First-principles data

formula & case & functional & remark & harmonic frequency [cm-1] \\
\hline
α-cristobalite SiO2(101) with 4.9 single silanols per nm² & gain peak (mostly the O-H stretch of weakly hydrogen-bonded OH bonded to Si; the higher in wavenumber of 2 such) in the infrared difference spectrum (after less before, reacting groups only, field normal to the surface, 20 cm-1 line width) of the step O-MoCl4* + SiH4 → O-MoHCl3* + SiH3Cl (earlier: MoCl5 binds at O-H and loses Cl as HCl), 1.6 nm² cell & r²SCAN+rVV10 & such values missed their lab check in r2SCAN+rVV10; noisy force constants; the product may have lower forms & 3753 \\